Simulation summary

According to r²SCAN + spin-orbit coupling, ordered Mg$_{0.2}$Cd$_{0.8}$Se (I$\bar{4}$) has a valence-band Δ$_{SO}$ of 0.36 eV, a spin splitting ΔE$_{VB}$ of 0.00 meV and a SOC-induced conduction-band spin splitting of 0.00 meV.

According to r²SCAN + spin-orbit coupling, BaAl2Te4 (I4/m) has a valence-band Δ$_{SO}$ of 0.85 eV, a spin splitting ΔE$_{VB}$ of 0.00 meV, a valence-band spin-splitting coefficient α of 0.00 eV Å, a SOC-induced conduction-band spin splitting of 0.00 meV and a CB spin-splitting coefficient α of 0.00 eV Å.

At the r²SCAN + spin-orbit coupling level, K2MgSiTe4 (I-42m) shows a valence-band Δ$_{SO}$ of 0.45 eV, a spin splitting ΔE$_{VB}$ of 0.00 meV and a SOC-induced conduction-band spin splitting of 0.00 meV.

At the r²SCAN + spin-orbit coupling level, ordered Na$_{0.5}$Li$_{0.5}$YTe$_2$ (P2/m) shows a valence-band Δ$_{SO}$ of 0.91 eV, a spin splitting ΔE$_{VB}$ of 0.00 meV, a valence-band spin-splitting coefficient α of 0.00 eV Å, a SOC-induced conduction-band spin splitting of 0.00 meV and a CB spin-splitting coefficient α of 0.00 eV Å.

At the r²SCAN + spin-orbit coupling level, BaSrInSbO$_6$ (F$\bar{4}$3m) shows a valence-band Δ$_{SO}$ of 0.018 eV, a spin splitting ΔE$_{VB}$ of 0.00 meV and a SOC-induced conduction-band spin splitting of 0.00 meV.

At the r²SCAN + spin-orbit coupling level, K$_2$HfSe$_3$ (potassium hafnium selenide) (C2/m) shows a valence-band Δ$_{SO}$ of 0.44 eV, a spin splitting ΔE$_{VB}$ of 0.00 meV, a valence-band spin-splitting coefficient α of 0.00 eV Å, a SOC-induced conduction-band spin splitting of 0.00 meV and a CB spin-splitting coefficient α of 0.00 eV Å.

At the r²SCAN + spin-orbit coupling level, spinel CdSc$_2$Se$_4$ shows a valence-band Δ$_{SO}$ of 0.42 eV, a spin splitting ΔE$_{VB}$ of 0.00 meV, a valence-band spin-splitting coefficient α of 0.00 eV Å, a SOC-induced conduction-band spin splitting of 0.00 meV and a CB spin-splitting coefficient α of 0.00 eV Å.

At the r²SCAN + spin-orbit coupling level, Cd2SeS (I-42d) shows a valence-band Δ$_{SO}$ of 0.21 eV, a spin splitting ΔE$_{VB}$ of 0.00 meV and a SOC-induced conduction-band spin splitting of 0.00 meV.

According to r²SCAN + spin-orbit coupling, CaAcBiTe (calcium actinium bismuth telluride) (R3m) has a valence-band Δ$_{SO}$ of 1.60 eV, a spin splitting ΔE$_{VB}$ of 0.00 meV, a SOC-induced conduction-band spin splitting of 22 meV and a CB spin-splitting coefficient α of 0.63 eV Å.

At the r²SCAN + spin-orbit coupling level, the Zr-Fe-Ir-Al compound ZrFeIrAl (F$\bar{4}$3m) shows a valence-band Δ$_{SO}$ of 0.15 eV, a spin splitting ΔE$_{VB}$ of 15 meV and a SOC-induced conduction-band spin splitting of 0.00 meV.

According to r²SCAN + spin-orbit coupling, Rb$_2$KRhF$_6$ (rubidium potassium rhodium fluoride) (I4/m) has a valence-band Δ$_{SO}$ of 0.24 eV, a spin splitting ΔE$_{VB}$ of 0.00 meV, a valence-band spin-splitting coefficient α of 0.00 eV Å, a SOC-induced conduction-band spin splitting of 0.00 meV and a CB spin-splitting coefficient α of 0.00 eV Å.

According to r²SCAN + spin-orbit coupling, ZnBeTe$_2$ (zinc beryllium telluride) (Pna2$_1$) has a valence-band Δ$_{SO}$ of 0.91 eV, a spin splitting ΔE$_{VB}$ of 0.00 meV, a SOC-induced conduction-band spin splitting of 0.00 meV and a CB spin-splitting coefficient α of 0.23 eV Å.

At the r²SCAN + spin-orbit coupling level, Li$_2$ZrS$_3$ (lithium zirconium sulfide) (C2/m) shows a valence-band Δ$_{SO}$ of 0.11 eV, a spin splitting ΔE$_{VB}$ of 0.00 meV, a valence-band spin-splitting coefficient α of 0.00 eV Å, a SOC-induced conduction-band spin splitting of 0.00 meV and a CB spin-splitting coefficient α of 0.00 eV Å.

According to r²SCAN + spin-orbit coupling, LiSr$_2$IO$_6$ (Fm$\bar{3}$m) has a valence-band Δ$_{SO}$ of 0.019 eV, a spin splitting ΔE$_{VB}$ of 0.00 meV, a valence-band spin-splitting coefficient α of 0.00 eV Å, a SOC-induced conduction-band spin splitting of 0.00 meV and a CB spin-splitting coefficient α of 0.00 eV Å.

At the r²SCAN + spin-orbit coupling level, CsAcSe$_2$ (cesium actinium selenide) (R$\bar{3}$m) shows a valence-band Δ$_{SO}$ of 0.44 eV, a spin splitting ΔE$_{VB}$ of 0.00 meV, a valence-band spin-splitting coefficient α of 0.00 eV Å, a SOC-induced conduction-band spin splitting of 0.00 meV and a CB spin-splitting coefficient α of 0.00 eV Å.

According to r²SCAN + spin-orbit coupling, ordered Rb$_{0.5}$K$_{0.5}$GaH$_4$ (R$\bar{3}$) has a valence-band Δ$_{SO}$ of 0.069 eV, a spin splitting ΔE$_{VB}$ of 0.00 meV, a valence-band spin-splitting coefficient α of 0.00 eV Å, a SOC-induced conduction-band spin splitting of 0.00 meV and a CB spin-splitting coefficient α of 0.00 eV Å.